{"compound": "amorphous InGaZnO4 (a-InGaZnO4)", "system": "O atom (bonded to 1 In, 1 Ga and 2 Zn; 3.06 Å from the defect) at an O vacancy (charge 0; the missing O was bonded to 1 Ga and 2 Zn; nearest metals Ga at 1.5 Å, Zn at 1.5 Å, Zn at 2.2 Å, Ga at 3.2 Å and Ga at 3.6 Å)", "method": "HSE06 on r2SCAN geometries", "remark": "such values missed their lab check; a learned potential made the glass", "quadrupole coupling C_Q of ¹⁷O [MHz]": -2.80}